Computed values

[r2SCAN] BaAlSn3 in I4mm: density = 5.81 g cm⁻³, ΔE vs. competing phases = 58 meV per atom, cohesive energy E_c = 3.44 eV/atom, total density of states (TDOS) at E_F = 0.34 per eV per atom